compound; symmetry; method; result
Ba₂InAlO₅; Imma, no. 74; LAK; calculated E_gap 2.72 eV
Hf₂Au₃Cu; P4mm, no. 99; OFR2; ΔEf -0.49 eV/atom